First-principles data

With DFT-PBEsol, we obtain for CdSn$_3$Sr$_2$ (Cm) a mean distance from the Cd site to its 4 nearest neighbours of 2.948 Å. With CHGNet 0.3.0 (machine-learned potential), we obtain for antiperovskite CNi$_3$Zn a lowest optical phonon at the zone centre (negative if imaginary) of 50.02 cm⁻¹. Calculations on CoHfPt$_2$ (P4/mmm) with DFT-HSE06 yield a density of states within about 0.4 eV of the Fermi level of 0.226 states/eV per atom, a spin polarisation near the Fermi level of -5.16 % and a largest spin moment on one atom of 1.797 μB. With DFT-PBEsol, we obtain for Ti4MoWC4 (Pm) a density of states within about 0.4 eV of the Fermi level of 0.447 states/eV per atom, a shear modulus (Hill average) of 129.9 GPa, a Young's modulus (Hill average) of 330.9 GPa, a highest zone-centre vibration of the computed cell of 708.5 cm⁻¹, an energy of mixing from Ti2WC2 and Ti2MoC2 in the R3m structure of -0.595 meV/atom and a Poisson's ratio (Hill average) of 0.273. With DFT-PBEsol, we obtain for C2 In1 P1 Ta4 (P-6m2) a bulk modulus of 208 GPa. With DFT-PBEsol, we obtain for BC$_3$Hf$_3$ (P4/mmm) a formation energy of -0.81 eV/atom. With DFT (LDA), we obtain for Ge$_2$N$_8$PbSi$_3$ (R$\bar{3}$m) an elastic constant C13 of 80.67 GPa, an elastic constant C33 of 520.2 GPa, an elastic constant C44 of 171.3 GPa, a Poisson's ratio (Hill average) of 0.190, a longitudinal speed of sound in a polycrystal of 8.448 km/s and a transverse speed of sound in a polycrystal of 5.227 km/s. With SCAN, we obtain for MgRhTiTl (F$\bar{4}$3m) a calculated smallest direct gap of 1.244 eV.